Calculated properties

cesium rubidium arsenide (CsRbAs3) (No. 69) by DFT-HSE06 (remark: doubtful) → effective mass of electrons 1.21 m_0
Ge2N2O (No. 8), Ti(Ge) defect, site fraction 1/12 by BLYP (remark: doubtful: it includes the strain energy of another functional's geometry) → substitution energy E_sub -4.4 eV
Hf2CuZn6 intermetallic (No. 164) by DFT-PBEsol → N(E) within ~0.4 eV of EF 0.599 states/eV per atom
Ti2CrRh2CoAl2 (P-4m2), Pt substituting for Rh (site 1 of 2), 1 in 8 by DFT-r2SCAN → substitution energy E_sub 0.0 eV
rubidium titanium fluoride (Rb2TiF5) (No. 71), (010) surface plane, 15.8 Å thin film by DFT (LDA) (remark: doubtful: it includes the strain energy of another functional's geometry) → γ_surf 0.6 J m⁻²
Nb2PtGa3 intermetallic (No. 194) by DFT-r2SCAN → a-axis lattice constant 5.172 Å, cell length c 8.027 Å, density 10.54 g/cm³, ⟨dNN⟩ 2.604 Å, shortest interatomic contact 2.483 Å
Mg2SiO4 (Fd-3m), Pt substituting for Mg, 1 in 16 by DFT-PBEsol → substitution energy E_sub 7.4 eV
Hf6MoAl (I4/mmm), (100) surface, 6.8 Å film by DFT-HSE06 → work function 4.1 eV
U3Si (I4/mcm), (101) surface, 9.7 Å film by DFT (LDA) (remark: doubtful: it includes the strain energy of another functional's geometry) → γ_surf 2.1 J m⁻²
BaMg5Al2 (Immm), Zn substituting for Al, 1 in 16 by DFT-r2SCAN → a-axis lattice constant 4.591 Å, lattice parameter b 8.325 Å, cell length c 10.98 Å, mean distance between the dopant and its 7 nearest neighbours 2.841 Å, relative variation of the volume per atom -0.300 %
wolframite-type ScTaO4 (P2/c), Ga substituting for Ta, 1 in 4 by WC → net spin magnetization integrated over the cell 2 μB, largest on-site spin moment 0.703 μB
Sr6S5Se(010) (No. 12), 12.7 Å thin film by DFT-r2SCAN → γ_surf 0.9 J m⁻²
ordered InTe0.5Se0.5(11-20) (No. 166), 4.2 Å thin film by DFT-HSE06 → work function 4.9 eV
ordered W0.5Mo0.5(100) (No. 129), 8.9 Å thin film by DFT (LDA) → calculated energy band gap 0.0 eV
In3Ga3SeTe5 (No. 8), two-dimensional structure, 2-layer slab by HSE06+D3 → calculated Eg^dir 1.878 eV
Ti2Mo2S7Te (No. 156), neutral Mo(Ti) defect (6-fold site), supercell size: 36 atoms by r2SCAN+D3(BJ)-ATM (remark: doubtful) → net spin magnetization integrated over the cell 4.405 μB
La6C2N (No. 12) by PET-OMAD-S (machine-learned potential) → bulk elastic modulus 54 GPa
hafnium titanium tungsten oxide (HfTiW2O8) (No. 8) by DFT-r2SCAN → density 7.752 g/cm³, ⟨dNN⟩ 1.925 Å, a-axis lattice constant 12.62 Å, lattice parameter b 3.979 Å, cell length c 6.556 Å, conventional unit-cell parameter β 110.1 °
NiYb intermetallic (No. 62), (010) surface plane, 11.7 Å thin film by DFT-HSE06 (remark: doubtful) → work function 3.2 eV
potassium lutetium oxide (KLuO2) (No. 194), (11-20) surface plane, 6.7 Å thin film by DFT-PBEsol → E_vac − E_CBM 1.2 eV
La5Tl3 intermetallic (No. 15) by DFT-PBEsol → a-axis lattice constant 14.12 Å, lattice parameter b 12.67 Å, cell length c 6.249 Å
zirconium antimonide (Zr2Sb) (No. 139) by PET-OMAD-S (machine-learned potential) → heat of formation -0.7 eV atom⁻¹
Ti2Ag intermetallic (No. 139), (101) surface plane, 5.6 Å thin film by PET-OMAD-S (machine-learned potential) → γ_surf 2.0 J m⁻²
Sc2Ni3Sn2 (R3m), neutral Ni vacancy (8-fold site), 28-atom cell by DFT-PBEsol → N(E) within ~0.4 eV of EF 0.684 states/eV per atom
Sr2InAs2 (Cmc21), (100) surface, 8.6 Å film by DFT-r2SCAN (remark: doubtful: it includes the strain energy of another functional's geometry) → γ_surf 0.5 J m⁻²
Ir4PtAl5 intermetallic (No. 123), (110) surface plane, 8.3 Å thin film by DFT-PBEsol → N(E) within ~0.2 eV of EF 0.499 states/eV per atom
lanthanum iron aluminum silicide (La3FeAl3Si2) (No. 157) by BEEF-vdW → N(E) within ~0.4 eV of EF 0.594 states/eV per atom
Ir4Rh4Zn4AlIn3 (No. 215) by MACE-MPA-0 (machine-learned potential) → heat of formation -0.3 eV atom⁻¹
yttrium gallium oxide (Y4Ga2O) (No. 11) by SevenNet-l3i5 (machine-learned potential) → heat of formation -1.2 eV atom⁻¹
europium cobalt germanide (EuCoGe3) (No. 107) by DFT-r2SCAN → N(E) within ~0.4 eV of EF 1.185 states/eV per atom, spin polarization near the Fermi level 68.93 %, largest on-site spin moment 6.752 μB
Rb2Si2Se5 (C2/c), Br substituting for Se (site 2 of 6), 1 in 20 by HISS → net spin magnetization integrated over the cell 1 μB, largest on-site spin moment 0.204 μB
calcium gold copper germanide (Ca2AuCu3Ge4) (No. 115) by EV93 → N(E) within ~0.4 eV of EF 0.381 states/eV per atom